Computed values

[r2SCAN+rVV10] single Ti adatom on 1.5% biaxially tensile-strained Mo(110) (remark: this method missed its lab check on metal adatoms): adsorption energy from the free atom (negative if bound) = -4.840 eV
[BEEF-vdW on rev-vdW-DF2 geometries] bare Ir(111), ordered monolayer of the thiol C11H24OS (R-SH → RS* + ½ H2, R = 11-hydroxyundecyl), 4.49 molecules per nm², 2 per cell (remark: this kind of calculation missed its lab check; such changes were mostly too negative): change in work function on coating = -2.18 eV
[transition-state theory on rev-vdW-DF2//r2SCAN+rVV10] a-HfO2 slab with a surface OH concentration of 6.7 per nm², reaction O-AlMeCl* + H2O → O-AlCl(OH)* + CH4 (co-reactant's ligand exchange; following O-H* + AlMe2Cl → O-AlMeCl* + CH4; the grafted Al is bonded to one O and one OH of the surface), computational cell spanning 1.19 nm^2 (remark: r2SCAN+rVV10 missed its lab check on barriers; one patch of a glass that a learned potential made; the barrier may be largely the molecule's release from another site): log10 of the rate of crossing the barrier in s⁻¹ (from the gas at 1 Torr, per free site, 100 °C) = -1.6, log10 of the rate of crossing the barrier in s⁻¹ (from the gas at 1 Torr, per free site, 200 °C) = -1.0, log10 of the rate of crossing the barrier in s⁻¹ (from the gas at 1 Torr, per free site, 300 °C) = -0.6, log10 of the rate of crossing the barrier in s⁻¹ (from the gas at 1 Torr, per free site, 400 °C) = -0.3, log10 of the rate constant of crossing the barrier in s⁻¹ (from the adsorbed state, 100 °C) = 0.4, log10 of the rate constant of crossing the barrier in s⁻¹ (from the adsorbed state, 200 °C) = 2.8
[HISS] hexagonal gallium(III) nitride, phosphorus–fluorine complex (P(N)–F(i)), N↑ − N↓ equivalent to 0 μB at q = +3 and 1 μB at q = +2, higher-lying local minimum at q = +3 (remark: it has rearranged away from the named sites; one charge is never the lowest (negative U)): mass-weighted displacement ΔQ between the charge states (+3/+2) = 2.00 amu^½ Å, largest displacement of an atom between the charge states (+3/+2) = 0.13 Å
[HSE06 on r2SCAN geometries] InGaZnO4 in a low-density amorphous state at 4.75 g/cm³, O atom (bonded to 1 In, 1 Ga and 2 Zn; 2.54 Å from the defect) at an O vacancy (charge +2; the missing O was bonded to 1 In, 1 Ga and 2 Zn; nearest metals Zn at 1.9 Å, Ga at 2.2 Å, In at 2.6 Å, Zn at 2.7 Å and Zn at 3.0 Å) (remark: such values missed their lab check; a learned potential made the glass; includes a lasting rearrangement of the glass; the sign means little, as η is near 1): quadrupole coupling C_Q of ¹⁷O = -1.11 MHz
[DFT (r2SCAN)] 2H-tungsten diselenide, chlorine–vacancy complex (ClSe–VSe), 2H polytype, at the measured lattice, charge 0, C1 symmetry, atom: the defect's Cl, with 3 W as neighbours: single-atom (Einstein) wavenumber (stiffest axis, with all other atoms held) = 288 cm-1, single-atom (Einstein) wavenumber (middle axis, with all other atoms held) = 280 cm-1, single-atom (Einstein) wavenumber (softest axis, with all other atoms held) = 279 cm-1
[G0W0@ωB97X-D3(BJ)//ωB97X-D3(BJ)] gaseous InH(NMe2)2, name: bis(dimethylamido)hydridoindium: binding energy of occupied level 1 (counted from the highest, with levels of like energy grouped) = 7.7 eV
[DFT (r2SCAN)] anatase TiO2 (I41/amd) with a 1.56% Cl fraction on the O sublattice (9.1×10²⁰ cm⁻³), periodic neutral dopants, r2SCAN lattice of the undoped material, dopant site symmetry m, SOC not included (remark: not checked against measurements; another form is close in energy, and other methods may prefer it): shift of the valence band edge on doping (aligned at the host's cores) = -0.051 eV, spectral weight kept by the valence band edge = 91 %, share of the valence band edge on Cl = 0.8 %, shift of the conduction band edge on doping (aligned at the host's cores) = 0.054 eV, spectral weight kept by the conduction band edge = 94 %, share of the conduction band edge on Cl = 0.1 %
[DFT (r2SCAN)] amorphous indium zinc oxide with an atomic In:Zn ratio of 1:1, In atom (bonded to 6 O; 3.33 Å from the defect) at an O vacancy holding two H (charge 0; as two H on metals; the missing O was bonded to 3 In and 1 Zn; nearest metals Zn at 1.9 Å, In at 2.1 Å, In at 2.2 Å, In at 2.8 Å and In at 3.0 Å) (remark: such values missed their lab check, which had only other elements; a learned potential made the glass): quadrupole coupling C_Q of ¹¹⁵In = 237 MHz, field-gradient asymmetry η = 0.26
[harmonic transition-state theory on RPBE//rev-vdW-DF2] Al(CH3)Cl* → AlCl* + CH3* on the Al/Cu-terminated η2-CuAl(001) surface, indexed with b < c < a: log10 of the forward rate constant in s⁻¹ (200 °C) = 5.7, log10 of the forward rate constant in s⁻¹ (300 °C) = 6.9, log10 of the forward rate constant in s⁻¹ (400 °C) = 7.8, log10 of the backward rate constant in s⁻¹ (300 °C, per site at unit coverages) = 8.4
[DD-RSH-CAM] ferroelectric LN in No. 161, interstitial silver (Ag(i)) (remark: a lower state may be missing; less sure for a partly filled d or f shell; an unsure finite-size correction; a charge may not be stable; this method missed its lab check): transition level above valence band (+5/+4) = 1.48 eV, transition level below conduction band (+5/+4) = 4.71 eV
[PBEsol on HSE06 geometries] diamond cubic silicon, gold–sodium complex (Au(Si)–Na(i)), charge +1, spin 1/2, about Cs symmetry, nucleus: Si with 4 Si at 2.35 to 2.47 Å and 1 Na at 2.77 Å, 4.46 Å from the atom with the most spin, mean of 2 alike (remark: the ground state is unsure): net spin on the atom (in its Voronoi cell) = 0.016 electrons